crystal; space group; case; method; lattice thermal conductivity (a) [W/(m K)]; lattice thermal conductivity (b) [W/(m K)]; lattice thermal conductivity (c) [W/(m K)]
NiMnCr2O6; R3; at 600 K; r2SCAN+U; 12; 12; 12